amorphous InGaZnO4 of low density (5.24 g/cm³), Zn atom (neighbours O at 1.80, 1.89 and 2.10 Å; nearest metal Ga at 2.63 Å; 2.49 Å from the defect) at an O vacancy (charge +2; the missing O was bonded to 2 Ga and 2 Zn; nearest metals Zn at 1.8 Å, Zn at 2.5 Å, Ga at 2.5 Å, Ga at 2.6 Å and Zn at 3.5 Å); HSE06 on r²SCAN geometries (remark: such values missed their lab check; a learned potential made the glass; includes a lasting rearrangement of the glass; the sign means little, as η is near 1); nuclear quadrupole coupling constant C_Q of ⁶⁷Zn -51.2 MHz; electric field gradient asymmetry parameter 0.83
a-InZnO (In:Zn = 1:5), Zn atom (bonded to 4 O; 3.66 Å from the defect) at an O vacancy (charge 0; the missing O was bonded to 1 In and 4 Zn; nearest metals Zn at 1.7 Å, Zn at 1.7 Å, In at 2.3 Å, Zn at 2.3 Å and Zn at 2.4 Å); LAK on r²SCAN geometries (remark: such values missed their lab check; a learned potential made the glass; it may ionize in a larger cell); nuclear quadrupole coupling constant C_Q of ⁶⁷Zn -17.7 MHz
a-InGaZnO (In:Ga:Zn = 1:1:4), Zn atom (bonded to 4 O; 3.57 Å from the defect) at an O vacancy holding one H (charge -1; as H on metal; the missing O was bonded to 1 In, 1 Ga and 1 Zn; nearest metals Ga at 2.0 Å, In at 2.1 Å, Zn at 2.4 Å, In at 3.2 Å and Zn at 3.5 Å); r2SCAN meta-GGA (remark: such values missed their lab check; a learned potential made the glass; it may ionize in a larger cell; metals trap two of the electrons, and in HSE06 such forms are almost never as stable as charge +1); nuclear quadrupole coupling constant C_Q of ⁶⁷Zn -9.3 MHz; electric field gradient asymmetry parameter 0.87